Calculations on amorphous Si0.79B0.21O0.813N0.721 with r²SCAN+rVV10 (remark: a learned potential made the glass) yield a ρ of 2.583 g/cm3, an elastic modulus of 133 GPa, a cation coordination number (mean) of 3.78, an average nearest-neighbor bond length of 1.643 Å and a formation energy per atom of -1.87 eV atom⁻¹.